When ordered Ga₀.₆Al₀.₄P₀.₄Sb₀.₆ (R3m) is calculated with GGA-PBEsol, the elastic constant C33 is 126.1 GPa, the elastic constant C44 is 30.86 GPa, the Poisson's ratio from the Hill-averaged bulk and shear moduli is 0.265, the Vickers hardness (empirical model) is 5.180 GPa, the longitudinal sound velocity vl (polycrystalline) is 4.857 km/s and the shear sound speed (polycrystalline) is 2.746 km/s. We ran LC-ωPBE+SOC on Li₂CaPbBr₆ (R3) and found that its elastic constant C33 is 30.41 GPa, its elastic constant C44 is 11.09 GPa, its Poisson's ratio from the Hill-averaged bulk and shear moduli is 0.301, its longitudinal sound velocity vl (polycrystalline) is 2.858 km/s, its shear sound speed (polycrystalline) is 1.525 km/s and its Debye temperature from elastic constants is 166.1 K. When K₂CdCl₂Br₂ (I4/mmm) is calculated with GGA-PBEsol, the elastic constant C33 is 35.99 GPa, the elastic constant C44 is 4.84 GPa, the Poisson's ratio from the Hill-averaged bulk and shear moduli is 0.330, the longitudinal sound velocity vl (polycrystalline) is 3.135 km/s, the shear sound speed (polycrystalline) is 1.579 km/s and the Debye temperature from elastic constants is 167.8 K. We ran r²SCAN on SnGe2SiS8 (P-4) and found that its elastic constant C33 is 44.49 GPa, its elastic constant C44 is 25.72 GPa, its Poisson's ratio from the Hill-averaged bulk and shear moduli is 0.228, its longitudinal sound velocity vl (polycrystalline) is 3.760 km/s, its shear sound speed (polycrystalline) is 2.232 km/s and its Debye temperature from elastic constants is 252.1 K. We ran GGA-PBEsol on CaLa2TiO6 (R3) and found that its elastic constant C33 is 102.4 GPa, its elastic constant C44 is 58.93 GPa, its Poisson's ratio from the Hill-averaged bulk and shear moduli is 0.287, its longitudinal sound velocity vl (polycrystalline) is 5.703 km/s, its shear sound speed (polycrystalline) is 3.118 km/s and its Debye temperature from elastic constants is 435.3 K. We ran HSE on RhCo₃Al₄ (P4/mmm) and found that its elastic constant C33 is 382.7 GPa, its elastic constant C44 is 148.2 GPa, its Poisson's ratio from the Hill-averaged bulk and shear moduli is 0.223, its longitudinal sound velocity vl (polycrystalline) is 7.548 km/s, its shear sound speed (polycrystalline) is 4.505 km/s and its Debye temperature from elastic constants is 655.3 K. We ran LC-ωPBE on ordered Rb₀.₅K₁.₅NaP (P3m1) and found that its elastic constant C33 is 30.35 GPa, its elastic constant C44 is 11.53 GPa, its Poisson's ratio from the Hill-averaged bulk and shear moduli is 0.241, its longitudinal sound velocity vl (polycrystalline) is 4.216 km/s, its shear sound speed (polycrystalline) is 2.464 km/s and its Debye temperature from elastic constants is 260.4 K. When Cs₂Na₂HgP₂ (R3̄m) is calculated with BLYP+D3(BJ), the elastic constant C33 is 23.37 GPa, the elastic constant C44 is 2.17 GPa, the Poisson's ratio from the Hill-averaged bulk and shear moduli is 0.396, the longitudinal sound velocity vl (polycrystalline) is 2.318 km/s, the shear sound speed (polycrystalline) is 0.963 km/s and the Debye temperature from elastic constants is 99.75 K. We ran GGA-PBEsol on IrCu₄Al₃ (P3m1) and found that its elastic constant C33 is 255.6 GPa, its elastic constant C44 is 40.98 GPa, its Poisson's ratio from the Hill-averaged bulk and shear moduli is 0.343, its longitudinal sound velocity vl (polycrystalline) is 5.114 km/s, its shear sound speed (polycrystalline) is 2.502 km/s and its Debye temperature from elastic constants is 353.8 K. We ran GGA-PBEsol on SrRhAl₄Si₂ (P4/mmm) and found that its elastic constant C33 is 162.7 GPa, its elastic constant C44 is 63.47 GPa, its Poisson's ratio from the Hill-averaged bulk and shear moduli is 0.248, its longitudinal sound velocity vl (polycrystalline) is 6.488 km/s, its shear sound speed (polycrystalline) is 3.754 km/s and its Debye temperature from elastic constants is 472.2 K. When BePbSSe (R3m) is calculated with GGA-PBEsol, the elastic constant C33 is 12.26 GPa, the elastic constant C44 is 2.87 GPa and the Poisson's ratio from the Hill-averaged bulk and shear moduli is 0.271. When TaTiSi2C4 (P3m1) is calculated with GGA-PBEsol, the elastic constant C33 is 361.8 GPa, the elastic constant C44 is 42.61 GPa, the Poisson's ratio from the Hill-averaged bulk and shear moduli is 0.327, the longitudinal sound velocity vl (polycrystalline) is 7.248 km/s, the shear sound speed (polycrystalline) is 3.678 km/s and the Debye temperature from elastic constants is 537.5 K. We ran GGA-PBEsol on Sr₂Cu₃Ge (R3̄m) and found that its elastic constant C33 is 93.51 GPa, its elastic constant C44 is 23.89 GPa, its Poisson's ratio from the Hill-averaged bulk and shear moduli is 0.304, its longitudinal sound velocity vl (polycrystalline) is 3.950 km/s, its shear sound speed (polycrystalline) is 2.095 km/s and its Debye temperature from elastic constants is 260.9 K. We ran rVV10 on Hf2TiTe6 (P-3m1) and found that its elastic constant C33 is 43.55 GPa, its elastic constant C44 is 14.71 GPa and its Poisson's ratio from the Hill-averaged bulk and shear moduli is 0.237. When delafossite CuCoO₂ is calculated with GGA-PBEsol, the elastic constant C33 is 543.3 GPa, the elastic constant C44 is 38.28 GPa, the Poisson's ratio from the Hill-averaged bulk and shear moduli is 0.346, the longitudinal sound velocity vl (polycrystalline) is 6.731 km/s, the shear sound speed (polycrystalline) is 3.264 km/s and the Debye temperature from elastic constants is 512.8 K. When Mg2PtZn3 (R-3m) is calculated with GGA-PBEsol, the elastic constant C33 is 224.1 GPa, the elastic constant C44 is 70.05 GPa, the Poisson's ratio from the Hill-averaged bulk and shear moduli is 0.249, the longitudinal sound velocity vl (polycrystalline) is 4.924 km/s, the shear sound speed (polycrystalline) is 2.846 km/s and the Debye temperature from elastic constants is 375.4 K. When copper(I) tetrabromoaluminate (I4̄) is calculated with GGA-PBEsol, the elastic constant C33 is 21.66 GPa, the elastic constant C44 is 11.50 GPa, the Poisson's ratio from the Hill-averaged bulk and shear moduli is 0.191, the longitudinal sound velocity vl (polycrystalline) is 2.154 km/s, the shear sound speed (polycrystalline) is 1.332 km/s and the Debye temperature from elastic constants is 142.9 K. When Pd₂NiRu₅ (I4/mmm) is calculated with GGA-PBEsol, the elastic constant C33 is 403.2 GPa, the elastic constant C44 is 180.4 GPa, the Poisson's ratio from the Hill-averaged bulk and shear moduli is 0.290, the longitudinal sound velocity vl (polycrystalline) is 6.270 km/s, the shear sound speed (polycrystalline) is 3.410 km/s and the Debye temperature from elastic constants is 478.0 K. When LiZnSeCl (R3m) is calculated with GGA-PBEsol, the elastic constant C33 is 51.53 GPa, the elastic constant C44 is 9.93 GPa, the Poisson's ratio from the Hill-averaged bulk and shear moduli is 0.327, the longitudinal sound velocity vl (polycrystalline) is 4.077 km/s, the shear sound speed (polycrystalline) is 2.069 km/s and the Debye temperature from elastic constants is 246.9 K. We ran GGA-PBEsol on Y₃Mg₂In (P4/mmm) and found that its elastic constant C33 is 64.85 GPa, its elastic constant C44 is 51.63 GPa, its isotropically averaged Drude plasma energy is 3.175 eV, its bare in-plane plasma frequency ωp,ab is 3.369 eV, its ωp ∥ c is 2.746 eV and its mean ρ0 × λ over crystal directions is 16.32 10⁻¹⁶ Ω m². We ran HSE on TiWVC₃ (P3m1) and found that its elastic constant C33 is 589.4 GPa, its elastic constant C44 is 244.9 GPa, its Poisson's ratio from the Hill-averaged bulk and shear moduli is 0.229, its longitudinal sound velocity vl (polycrystalline) is 8.344 km/s, its shear sound speed (polycrystalline) is 4.947 km/s and its Debye temperature from elastic constants is 767.4 K. We ran GGA-PBEsol on BaCu2InSn (I-4m2) and found that its elastic constant C33 is 85.97 GPa, its elastic constant C44 is 39.10 GPa, its isotropically averaged Drude plasma energy is 5.042 eV, its bare in-plane plasma frequency ωp,ab is 5.585 eV, its ωp ∥ c is 3.725 eV and its mean ρ0 × λ over crystal directions is 12.97 10⁻¹⁶ Ω m². When BeZnSi₂P₄ (I4̄) is calculated with r²SCAN, the elastic constant C33 is 164.0 GPa, the elastic constant C44 is 84.34 GPa, the Poisson's ratio from the Hill-averaged bulk and shear moduli is 0.217, the longitudinal sound velocity vl (polycrystalline) is 7.923 km/s, the shear sound speed (polycrystalline) is 4.763 km/s and the Debye temperature from elastic constants is 600.9 K. When Ca₂LaAlN (P4/mmm) is calculated with GGA-PBEsol, the elastic constant C33 is 120.1 GPa, the elastic constant C44 is 44.49 GPa, the isotropically averaged Drude plasma energy is 2.891 eV, the bare in-plane plasma frequency ωp,ab is 2.995 eV, the ωp ∥ c is 2.670 eV and the mean ρ0 × λ over crystal directions is 17.63 10⁻¹⁶ Ω m². We ran GGA-PBEsol on CoAl4 (I4/mmm) and found that its elastic constant C33 is 150.2 GPa, its elastic constant C44 is 50.60 GPa, its Poisson's ratio from the Hill-averaged bulk and shear moduli is 0.291, its longitudinal sound velocity vl (polycrystalline) is 6.755 km/s, its shear sound speed (polycrystalline) is 3.664 km/s and its Debye temperature from elastic constants is 501.9 K. We ran GGA-PBEsol on magnesium gallium selenide (I4̄2m) and found that its elastic constant C33 is 46.73 GPa, its elastic constant C44 is 20.54 GPa and its Poisson's ratio from the Hill-averaged bulk and shear moduli is 0.295. When Y₃RuZn₂ (P4/mmm) is calculated with BEEF-vdW, the elastic constant C33 is 94.45 GPa, the elastic constant C44 is 40.15 GPa, the Poisson's ratio from the Hill-averaged bulk and shear moduli is 0.291, the longitudinal sound velocity vl (polycrystalline) is 4.363 km/s, the shear sound speed (polycrystalline) is 2.367 km/s and the Debye temperature from elastic constants is 280.6 K. We ran GGA-PBEsol on scheelite-type barium tungstate (initialized in the I41/a phase) and found that its elastic constant C33 is 83.16 GPa, its elastic constant C44 is 26.74 GPa, its Poisson's ratio from the Hill-averaged bulk and shear moduli is 0.325, its longitudinal sound velocity vl (polycrystalline) is 3.863 km/s, its shear sound speed (polycrystalline) is 1.969 km/s and its Debye temperature from elastic constants is 258.2 K. When Cu₃C (P6₃22) is calculated with vdW-DF-C09, the elastic constant C33 is 193.1 GPa, the elastic constant C44 is 25.52 GPa, the Poisson's ratio from the Hill-averaged bulk and shear moduli is 0.436, the longitudinal sound velocity vl (polycrystalline) is 5.032 km/s, the shear sound speed (polycrystalline) is 1.691 km/s and the Debye temperature from elastic constants is 260.0 K. When K2NaLiTe2 (P-4m2) is calculated with GGA-PBEsol, the elastic constant C33 is 29.51 GPa, the elastic constant C44 is 9.37 GPa, the Poisson's ratio from the Hill-averaged bulk and shear moduli is 0.273, the longitudinal sound velocity vl (polycrystalline) is 3.245 km/s, the shear sound speed (polycrystalline) is 1.812 km/s and the Debye temperature from elastic constants is 189.4 K. When TiSnPtS₆ (P3m1) is calculated with HSE06+D3(BJ), the elastic constant C33 is 45.81 GPa, the elastic constant C44 is 19.08 GPa and the Poisson's ratio from the Hill-averaged bulk and shear moduli is 0.229. When K3Ta2NbO9 (P-3m1) is calculated with GGA-PBEsol, the elastic constant C33 is 328.8 GPa, the elastic constant C44 is 153.4 GPa, the Poisson's ratio from the Hill-averaged bulk and shear moduli is 0.239, the longitudinal sound velocity vl (polycrystalline) is 7.645 km/s, the shear sound speed (polycrystalline) is 4.478 km/s and the Debye temperature from elastic constants is 634.1 K.